First-principles data

r²SCAN+rVV10 predicts that the band of the O-H stretch of weakly hydrogen-bonded OH bonded to Si (the 2nd highest in wavenumber of 3 such; one mode per cell) at the reacting site after the step O-H* + HfI4 → O-HfI3* + HI on α-cristobalite SiO2(101) with 4.9 single silanols per nm² (1.6 nm² cell) (remark: the product may have lower forms) has a mean bond distance of the stretching bonds of 0.966 angstrom, a Cartesian spring constant between the bonded atoms along the internuclear axis of 47.2 eV/Å² and a H-bond length d(H···I) of 2.76 angstrom.